When Al2O3 (R-3c, #167) (corundum-type structure, in tension along [10-10], other stresses relaxed) is calculated with r2SCAN meta-GGA, the length of the most stretched Al–O bond at 10% tensile strain is 2.189 Å, the length of the most stretched Al–O bond at 10.8% tensile strain is 2.242 Å and the length of the most stretched Al–O bond at 12.5% tensile strain is 2.355 Å.